Within non-spin-polarized r²SCAN+rVV10//rev-vdW-DF2, the reaction CHNH2* → CNH2* + H* on NiAl(100) (remark: the same calculation in rev-vdW-DF2 missed its lab check; these minima needn't be the lowest) is found to have a forward barrier from the local minimum just before the transition state of 1.477 eV and a reverse barrier from the local minimum just after the transition state of 0.723 eV.

Within non-spin-polarized r²SCAN+rVV10//rev-vdW-DF2, the reaction Si3H8* + Br* → SiH3SiH2SiH2* + HBr* on hexagonal MoSi2(10-11) (remark: the same calculation in rev-vdW-DF2 missed its lab check; these minima needn't be the lowest) is found to have a forward barrier from the local minimum just before the transition state of 1.666 eV and a reverse barrier from the local minimum just after the transition state of 0.968 eV.

Within non-spin-polarized r²SCAN+rVV10//rev-vdW-DF2 in VASP, Ti(CH3)Cl3* → Ti(CH3)Cl2* + Cl* on Al3Ti(110) (remark: the same calculation in rev-vdW-DF2 missed its lab check; these minima needn't be the lowest) is found to have a forward barrier from the local minimum just before the transition state of 0.620 eV and a reverse barrier from the local minimum just after the transition state of 0.015 eV.